oxygen vacancy near the a-Al₂O₃/a-InGa₃Zn₂O₈ interface (0.3 Å into the amorphous InGa3Zn2O8 from interface 1, at a site bonded to 1 Al + 1 Ga + 1 Zn) was studied in DFT-HSE06 (remark: one site in one model; one charge is only metastable; the glass itself may hold the carrier; includes a wider rearrangement of the stack; not converged with the cell's size; a lower structure may be missing; this method missed its lab check; includes rebonding), where its vertical level above valence band of amorphous InGa3Zn2O8 (charge +1 to +2) equals 0.57 eV, its relaxation energy after the vertical transition (charge +1 to +2) equals 3.13 eV and its mass-weighted displacement ΔQ between the charge states (+2/+1) equals 12.0 amu^½ Å.
Within r²SCAN+rVV10, one NO molecule in borophosphosilicate glass (Si₂₈B₆P₄O₇₅, B:P:Si = 3:2:14) (at one cell's bottleneck, in a ring of 5 Si, 3 B, 2 P and 10 O atoms, centred 1.93 Å from the nearest atom of the undisturbed glass, closest contact N to O 2.33 Å, at the transition state) (remark: the glass is a bond-switching model; the search can miss sites where the gas takes an electron or reacts) is found to have a harmonic wavenumber of the guest with the glass held still (highest mode) of 1900 cm-1, a harmonic wavenumber of the guest with the glass held still (2nd highest mode) of 310 cm-1, a harmonic wavenumber of the guest with the glass held still (3rd highest mode) of 260 cm-1, a harmonic wavenumber of the guest with the glass held still (4th highest mode) of 160 cm-1 and a harmonic wavenumber of the guest with the glass held still (5th highest mode) of 140 cm-1.
the fourth transition state in the aqueous cleavage of the Si-N bond of SiH(NH2)2-NHSiH3 (a cluster model of hydrogen-rich nitride or polysilazane) by HF with H3O⁺ (3 further explicit waters, etchant at 1 mol/L, its parts already together, associative path; at this point: Si-N breaks) was studied in ωB97M-V/SMD//B3LYP-D4, where its Si-N Wiberg bond order (bond to the leaving group) equals 0.13, its intrinsic atomic orbital charge on the central Si equals 1.61 e and its intrinsic atomic orbital charge on the leaving N equals -1.00 e.
O_i in the asymmetric Σ23 (40.5°) (5 1̄4 3)/(5̄ 1̄3 6) GB, bcc Mo (site ranked 73 of 86 from the most stable by a learned potential, 0.66 solute atoms per nm²) was studied in DFT-PBEsol (remark: not checked against measurements; it moved off that site as it relaxed), where its segregation energy from its most stable site in bulk Mo (negative if bound) equals -1.08 eV.
Within ωB97X-D3(BJ), gaseous Ir(acac)(NH2)2(CO)2 (acac: acetylacetonate) is found to have a dipole moment of 3.06 D.
A B-vacancy complex (Vac_Si–B_Si) in elemental silicon-I (charge -1, spin 1, about C3v symmetry, nucleus: Si with 3 Si at 2.36 to 2.37 Å, with the most spin, mean of 3 alike) was studied in PBEsol on HSE06 geometries (remark: the isotropic part lacks core polarization), where its isotropic ²⁹Si hyperfine coupling a equals -203 MHz and its axial ²⁹Si hyperfine coupling b (A∥ = a + 2b) equals -14.5 MHz.
An As interstitial defect (Asᵢ) in tetragonal rutile stannic oxide was studied in DFT-r2SCAN, where its Bader charge of the As atom (defect charge +5) equals 2.81 e.
Within r²SCAN with semicore states, a Ga atom (bonded to 4 O at 1.82 to 1.87 Å) (the higher in coupling of 2 such) in amorphous indium gallium zinc oxide with an atomic ratio of In:Ga:Zn = 1:2:1 (defect-free, quenched sample 3) (remark: such values missed their lab check; a learned potential made the glass) is found to have a quadrupole coupling C_Q of ⁷¹Ga of 7.7 MHz.